Computed values

1. MgBe2ZnSe4 (P-42m): r2SCAN meta-GGA mean atomic volume 20.7 Å^3/atom
2. Lu3Al (Pm-3m): WC calculated VBM–CBM gap 0.00 eV
3. LiTiRhPb (F-43m), +1% uniaxial strain along [001], other dimensions held: GGA-PBEsol lowest Γ-point phonon frequency excluding acoustic modes (imaginary reported as negative) 160.9 cm^-1, direction-averaged optical dielectric constant 23.02, isotropically averaged refractive index n(λ → ∞) 4.798
4. Na4AuBr3 (Cmmm): GGA-PBEsol hole effective mass mh* harmonically averaged over directions 0.748 mₑ, G_Hill 11.01 GPa, E_Hill 28.19 GPa, ν (Hill average) 0.280, polycrystalline longitudinal elastic wave velocity vl 2.927 km s⁻¹
5. Ti4Zn (I4/mmm), +2.4% equibiaxial strain in (100), other strain components zero: GGA-PBEsol electronic DOS in a window of about ±0.2 eV centered on the Fermi energy 1.265 states/eV per atom, E_strain 14.61 meV per atom, mean in-plane stress σ∥ (positive = tensile) 5.776 GPa
6. Ba2Al7Sn (P-4m2): PET-OMat-S (machine-learned potential) incompressibility 49 GPa
7. TiAl (Cmcm): HSE06 hybrid DFT calculated VBM–CBM gap 0.00 eV; vs experiment: TiAl (phase not stated): band gap = 0 eV (metallic, no gap)
8. Ti2Pt2InSb (I-42d): r2SCAN meta-GGA formation enthalpy -0.89 eV per atom